PBE0-D3(BJ)//ωB97X-D3(BJ) gives the gas-phase dissociative ionization e⁻ + NbCl5(py) → NbCl5 + pyridine⁺ + 2 e⁻ (py: pyridine) (remark: not checked against measurements) a thermodynamic threshold (T = 0 K) of 10.06 eV.
r2SCAN molecular dynamics gives one impact of a neutral 50 eV Ar atom on fluorinated monoclinic HfO2(-111), with 18.3 F per nm² (incident at 75° from the normal, on a line that passes 0.66 Å from F 1.8 Å above the top and 1.29 Å from F 1.0 Å above the top, slab at 0 K, depths below the host's highest atom, negative above it) (remark: one trajectory, not a mean) an instantaneous penetration depth of the projectile at 99.2 fs of -4.24 Å.
HSE06 gives substitutional In on the P site near the In-terminated InP(001) surface covered with Al₂O₃ (1.1 Å into the InP from interface 2, the lower cation-terminated (001) face of InP against Al2O3, at a site bonded to 4 In) (remark: one site in one model; one charge is only metastable; includes a wider rearrangement of the stack; this method missed its lab check) a (-1/-2) charge transition level above the VBM of InP of 1.55 eV, a trap depth below the InP conduction band edge, -1/-2 transition of -0.23 eV, a thermodynamic charge-state transition energy (-1/-2) measured from the valence band top of amorphous Al₂O₃ of 2.85 eV and an energy from the -1/-2 transition level up to the amorphous Al₂O₃ CBM of 2.59 eV.
r2SCAN+rVV10 predicts that the band of the C-C stretch of CH3 bonded to C (mixed with the rock of CH3 bonded to C; bend of CH bonded to two C and Ru; the lower in wavenumber of 2 such; one mode per cell) at the reacting site after the step Si-H* + Ru(EtCp)(dmpd) → Si-Ru(EtCp)* + Hdmpd (dmpd = 2,4-dimethylpentadienyl) on H-terminated Si(100)-(2×1) (one H per dimer atom) (cell covering 1.2 square nanometres) (remark: not checked against measurements; the product may have lower forms) has an IR band intensity per simulation cell (electric field along the surface normal) of 0.0 km/mol.
r2SCAN predicts that a Zn atom (bonded to 4 O; 3.57 Å from the defect) at an O vacancy (charge 0; the missing O was bonded to 1 Ga and 2 Zn; nearest metals Ga at 1.5 Å, Zn at 1.5 Å, Zn at 2.2 Å, Zn at 3.2 Å and Zn at 3.6 Å) in amorphous Ga-Zn oxide (Ga:Zn = 1:5) (remark: not checked against measurements; a learned potential made the glass; with the core hole its sign may differ) has an initial-state Zn 1s core-level binding energy shift relative to the Zn average in the defect-free film of 0.38 eV and a defect-induced initial-state shift in the Zn 1s binding energy of the same atom of 0.05 eV.
transition-state theory with Eckart tunneling on ωB97M-V//ωB97X-D3(BJ) predicts that the oxidative addition reaction RhH(CO)₃ + Cl₂ → RhHCl₂(CO)₃ in the gas phase (remark: this method missed its lab check on rates; spin-contaminated; may be far slower at low pressure) has a common logarithm of the limiting high-pressure reaction probability per collision at 100 °C of -15.0, a common logarithm of the limiting high-pressure reaction probability per collision at 200 °C of -13.0, a common logarithm of the limiting high-pressure reaction probability per collision at 300 °C of -11.6 and a common logarithm of the limiting high-pressure reaction probability per collision at 400 °C of -10.5.
r2SCAN+rVV10 gives ZrO₂ (polar orthorhombic, No. 29) doped with Ge and Ce on 6.25% and 6.25% of the cation sites respectively (fully relaxed Zr₂₈Ge₂Ce₂O₆₄ supercell, one special quasi-random structure) (remark: linear only in small fields) a mean static dielectric constant at fixed strain of 32.6, an ε_aa(0) at fixed strain, a being the long axis of 22.2, a strain-clamped static dielectric constant ε_bb of 32.2 and a static dielectric constant along the polar c axis at fixed strain of 43.6.
PBE0-D3(BJ) on r2SCAN+rVV10 geometries gives the reaction Si-O + CH3OH → Si-OCH3 + H-O of one molecule with one Si-O bond in borophosphosilicate glass with three B and two P to 14 Si (modelled as Si28B6P4O75) (lowest found in a search over such bonds) (remark: barely checked against measurements; the glass is a bond-switching model; probably about 0.2 eV too low, to judge by coupled cluster on molecules; includes a lasting rearrangement of the glass; a higher saddle may lie on the way) a transition state energy E_TS (referenced to the free gas and pristine glass) of 0.11 eV.